Calculated properties

We ran DFT (LDA) on F2O6P2Zr in P-3m1 (remark: doubtful) and found that its mh* (harmonic average over directions) is 2.023 m_e. When IrSiTe in P21/c is calculated with DFT (PBEsol), the mh* (harmonic average over directions) is 0.343 m_e, the arithmetic mean of the Voigt and Reuss shear moduli is 89.56 GPa, the VRH-averaged elastic modulus E is 223.8 GPa, the Poisson's ratio (Voigt–Reuss–Hill average) is 0.249 and the longitudinal sound speed in the polycrystalline material is 5.155 km s⁻¹. When Sb2InGaS6 in R3 is calculated with hybrid DFT (HSE06), the mh* (harmonic average over directions) is 0.694 m_e. When LiTaRuGe in F-43m is calculated with rMS-RPBEl, the mh* (harmonic average over directions) is 0.588 m_e. We ran TASK on AlVO4 in F-43m (remark: doubtful) and found that its mh* (harmonic average over directions) is 1.880 m_e. We ran N12 on CuInI4 in I-4 (remark: doubtful: it relaxed to a cell whose proportions differ from the given one's by over 8%) and found that its mh* (harmonic average over directions) is 1.409 m_e. When Sr2ZnO3 (strontium zinc oxide) in Immm is calculated with BEEF-vdW, the mh* (harmonic average over directions) is 1.848 m_e, the arithmetic mean of the Voigt and Reuss shear moduli is 45.04 GPa, the VRH-averaged elastic modulus E is 115.3 GPa, the Poisson's ratio (Voigt–Reuss–Hill average) is 0.280 and the longitudinal sound speed in the polycrystalline material is 5.383 km s⁻¹. We ran GAM on In3NaP2Te2 in P-4m2 (remark: doubtful: the gap is so narrow that the bands may be inverted) and found that its mh* (harmonic average over directions) is 0.891 m_e.